Simulation summary

adsorbed CH2CCHCH on Rh(111); r2SCAN+rVV10//rev-vdW-DF2 (remark: the same calculation in rev-vdW-DF2 missed its lab check; the slab's lower magnetic state isn't used); energy of formation from CH4(g) and H2(g): 3.61 eV
bare RuAl(110), C atom (in C2H5N; bonded to 2 H and N, and to Ru of the surface) of reacted Ta(NMe2)5 (split into C8H24N4Ta (on Al and Ru), C2H5N (on Al and Ru) and H (on Ru)), coverage 1.00 per nm²; r2SCAN on r2SCAN+rVV10 geometries (remark: other products may be lower); C Bader charge (ground state): 0.32 e; QTAIM charge of C in the presence of the core hole, including the hole's charge: -0.73 e; number of electrons gained by the adsorbate on core-hole formation from Bader analysis, which overestimates the charge transfer: 0.84
(111)-oriented silicon in which every top surface atom carries one H atom, etch step (*Si)3SiBr + HBr(g) → (*Si)2SiBr2 + *SiH (HBr breaking the Si-Si back bond), 1.15 nm² cell; HSE06-D3(BJ)//r2SCAN+rVV10 (remark: its k-points omit Γ, so the gap may be too wide); calculated initial thin-slab band gap including surface states: 1.85 eV; slab valence band maximum (VBM) including surface states, relative to vacuum, before reaction: -5.50 eV; vacuum-aligned LUMO level of the starting slab: -3.65 eV
Rh7B3 (P6_3mc, no. 186); rev-vdW-DF2 (remark: not checked against measurements); heat of formation: -0.23 eV per atom
non-crystalline In-Ga oxide of metal composition In:Ga = 2:1, O atom (bonded to 3 In and 1 Ga at 1.95 to 2.18 Å), defect-free, quenched sample 2; HSE06 on r2SCAN geometries (remark: such values missed their lab check; a learned potential made the glass); ¹⁷O quadrupole coupling C_Q (eQV_zz/h): -1.73 MHz
adlayer of MoCp on Si-terminated hexagonal MoSi2(10-11), 1.07 nm² cell; optB88-vdW//rev-vdW-DF2 (remark: not checked against measurements; the surface itself rearranges; may be far too high, as forms that rebuild the surface were set aside); mean energy of formation per adsorbate from Mo(s), CH4(g) and H2(g) at 5.6 per nm²: 5.74 eV
amorphous Ga-Zn oxide (Ga:Zn = 2:1), Ga atom (bonded to 4 O; 3.07 Å from the defect) at an O vacancy holding two H (charge +2; as one H on metal and a hydroxyl; the missing O was bonded to 3 Ga; nearest metals Ga at 1.6 Å, Ga at 2.0 Å, Ga at 2.7 Å, Ga at 3.4 Å and Ga at 3.4 Å); LAK on r2SCAN geometries (remark: such values missed their lab check; a learned potential made the glass; includes a lasting rearrangement of the glass); ⁷¹Ga quadrupole coupling C_Q (eQV_zz/h): 20.7 MHz
HfCl4 on pristine rutile-type TiO2(110), coverage 0.87 per nm², intact; RPA+rSE@PBEsol//r2SCAN+rVV10 (remark: not checked against measurements; depends on the slab's thickness; at best metastable, as a reacted form is lower in r2SCAN+rVV10); E_ad (negative values indicate attraction to the surface): -2.88 eV